Calculated properties

PBEsol ΔSCF on r2SCAN+rVV10 geometries run on pristine Ru(0001), C atom (in C2H5N; bonded to 3 H and N) of the adsorbed product of the step NMe2* → MeN=CH2* + H* (earlier: NMe2 is adsorbed alone), 0.99 nm⁻² coverage (remark: its lab check passed, but had no case like this; the product may have lower forms) finished: C 1s binding energy (referenced to the Fermi level, calibrated to one measured line) = 284.91 eV